When Ga4TeSeS2 [P3m1, no. 156] is calculated with PET-OMAD-S+D3(BJ) (machine-learned potential), the G_VRH is 21.62 GPa, the Hill Young's modulus EH is 54.51 GPa, the second-order elastic constant C11 is 93.99 GPa, the second-order elastic constant C12 is 28.38 GPa, the second-order elastic constant C13 is 16.16 GPa and the second-order elastic constant C33 is 51.02 GPa.
When Mn2SeTe [R-3m] is calculated with DFT-PBEsol, the D_calc is 6.445 g/cm³, the mean nearest-neighbor separation is 2.684 angstrom, the cell parameter a is 3.859 angstrom, the c is 18.97 angstrom and the avg. NN distance at the Se site (6 neighbors) is 2.633 angstrom.